DFT results

Sn2Ge5C (Cmm2) was studied in DFT-HSE06, where its density of states within about 0.4 eV of the Fermi level equals 0.084 states/eV per atom.

Ba$_{6}$SrCa$_{2}$Zn$_{3}$ (Cmm2) (under biaxial strain of +3% in the (001) plane) was studied in r2SCAN+rVV10, where its density of states within about 0.4 eV of the Fermi level equals 1.143 states/eV per atom and its mean in-plane stress, positive in tension equals 0.839 GPa.

Within DFT-r2SCAN, HfNbTa$_{2}$Ge$_{2}$ (Cmcm) (at a pressure of 2.5 GPa) is found to have a density of states within about 0.4 eV of the Fermi level of 0.400 states/eV per atom.

VW2N3 (P-62c) was studied in SCAN+rVV10, where its density of states within about 0.4 eV of the Fermi level equals 0.517 states/eV per atom.

Within rVV10, MgGa$_{2}$Se$_{4}$ (Cmcm) is found to have a density of states within about 0.4 eV of the Fermi level of 0.340 states/eV per atom.

Co3PtSi8 (Pm-3m) was studied in SOGGA, where its density of states within about 0.4 eV of the Fermi level equals 0.308 states/eV per atom and its highest zone-centre vibration of the computed cell equals 463.3 cm⁻¹.

Within rSCAN, Ni8Al3C (P422) is found to have a density of states within about 0.4 eV of the Fermi level of 0.636 states/eV per atom.

D1a WNi$_{4}$ was studied in r2SCAN+rVV10, where its density of states within about 0.4 eV of the Fermi level equals 0.955 states/eV per atom.